[HSE06] rutile SnO2 (P42/mnm), In on Sn's site next to Sb on Sn's site, charge +1, spin 1/2, about Cs symmetry, nucleus: Sn with 6 O at 1.99 to 2.15 Å, 2.15 Å from the atom with the most spin (remark: the isotropic part lacks core polarization): a_iso(¹¹⁹Sn) = 115 MHz, anisotropic ¹¹⁹Sn hyperfine coupling constant b (A∥ = a + 2b) = 4.53 MHz